DFT results

Within PBEsol, interstitial H in zinc-blende GaAs (F-43m) (in the lowest form on its migration path) (remark: the same calculation in r2SCAN missed its lab check) is found to have an Ω_rel for q = +1 with EF at the valence-band maximum of 13.3 Å³ and a ΔV_rel (q = +1, EF = EC) of 30.4 Å³.